DFT results

We ran GFN1-xTB (tight binding) on wurtzite SiC (+2% biaxial strain in the (11-20) plane, other dimensions held) and found that its strain-induced change in total energy is 13.87 meV atom⁻¹ and its mean in-plane stress σ_∥ (positive = tensile) is 9.425 GPa.
When K4NiAu6Pb2 (R-3m) is calculated with PBE, the highest spin moment of any atom is 0.000 μB.
When Ir2CoNi5Si8 (Pm) (+4.5% biaxial strain in the (001) plane, other dimensions held) is calculated with PET-OMat-S (machine-learned potential), the strain-induced change in total energy is 59.21 meV atom⁻¹ and the mean in-plane stress σ_∥ (positive = tensile) is 14.74 GPa.
We ran PBEsol on Li2Ta2P3Cl3 (Amm2) and found that its volume per atom is 18.0 Å3/atom.
When MnCo₃ (No. 187) is calculated with MACE-MPA-0 (machine-learned potential) (remark: without LO-TO splitting), the maximum zone-center phonon frequency (no LO-TO splitting) is 188 cm⁻¹.
We ran r2SCAN on HfGeO₄ (No. 88) (at 20 GPa) and found that its volume change is -6.865 %.
We ran GFN1-xTB (tight binding) on a sheet of MoSe2 (+0.5% biaxial strain in its plane) and found that its calculated energy band gap is 1.23 eV.
We ran WC on orthorhombic Ca2Si (Pnma) (-3% uniaxial strain along [010]) and found that its min. optical phonon freq. at Γ (imag. as negative) is 93.68 cm⁻¹.
When BaSiO₃ (No. 38) is calculated with PBEsol, the directionally averaged hole effective mass (harmonic mean) is 1.701 m_0, the arithmetic mean of the Voigt and Reuss shear moduli is 55.09 GPa, the E_Hill is 138.7 GPa, the Voigt-Reuss-Hill Poisson ratio ν_VRH is 0.259 and the polycrystalline P-wave velocity is 5.605 km/s.
When Si-III (-1% biaxial strain in the (001) plane) is calculated with PET-OMAD-S (machine-learned potential) (remark: without LO-TO splitting), the maximum zone-center phonon frequency (no LO-TO splitting) is 474 cm⁻¹. Measurements on unstrained Si (Fd-3m) find a highest zone-centre phonon of 520 cm⁻¹ (Raman scattering).
We ran PBE on a sheet of HfSnS₂Se₂ (+3% uniaxial strain in its plane, at right angles to a shortest lattice vector, other dimensions held) and found that its calculated energy band gap is 0.00 eV.
We ran r2SCAN on AlSb (R-3m) (at 8 GPa) and found that its theoretical density is 6.087 g/cm³ and its volume change is -10.16 %. Experiment gives AlSb (F-43m) at ambient pressure a density of 4.26 g/cm³ (300 K).